At the PBEsol level, wurtzite AlN with Mg on 16.7% of the cation sites and Si on 16.7% of the cation sites (stress-free, one quasi-random Al32Mg8Si8N48 cell, single domain) (remark: not checked against measurements) shows a piezoelectric coefficient e33 of 1.51 C m⁻², a piezoelectric coefficient e31 of -0.61 C m⁻², a piezoelectric coefficient e15 of -0.34 C m⁻² and a clamped-film piezoelectric coefficient e31,f of -1.10 C m⁻².
At the LDA level, wurtzite GaN alloyed with Sr and Ti at 8.33% and 8.33% of the cation sites, respectively (zero stress, one Ga40Sr4Ti4N48 special quasirandom structure (SQS), single-domain) (remark: not checked against measurements) shows a piezoelectric coefficient e33 of 0.91 C m⁻², a piezoelectric coefficient e31 of -0.38 C m⁻², a piezoelectric coefficient e15 of -0.34 C m⁻² and a clamped-film piezoelectric coefficient e31,f of -0.70 C m⁻².
At the PBEsol level, Hf0.5Zr0.5O2 (Pca2₁) doped with Ge at 6.25% of the cation sublattice (zero stress, single Hf15Zr15Ge2O64 SQS, single domain, axis 1 ∥ long axis, axis 3 ∥ P (fluorite reference)) (remark: not checked against measurements) shows a piezoelectric coefficient e33 of -1.65 C m⁻², a piezoelectric coefficient e31 of -2.32 C m⁻², a piezoelectric coefficient e32 of -1.78 C m⁻², a piezoelectric coefficient e15 of -0.43 C m⁻² and a piezoelectric coefficient e24 of 0.87 C m⁻².
According to HSE06, Hf0.5Zr0.5O2 (Pca2₁) doped with Ce at 3.12% of the cation sublattice (zero stress, single Zr16Hf15CeO64 SQS, single domain, axis 1 ∥ long axis, axis 3 ∥ P (fluorite reference)) (remark: not checked against measurements) has a piezoelectric coefficient e33 of -1.39 C m⁻², a piezoelectric coefficient e31 of -1.93 C m⁻², a piezoelectric coefficient e32 of -1.61 C m⁻², a piezoelectric coefficient e15 of -0.30 C m⁻² and a piezoelectric coefficient e24 of 0.59 C m⁻².